We ran PBEsol on Li₂CO₃ (dilithium carbonate) in P6₃/mmc and found that its ΔE_f is -1.8 eV per atom. Experiment gives Li2CO3 (C2/c) a formation enthalpy of -1215.9 kJ/mol (298 K).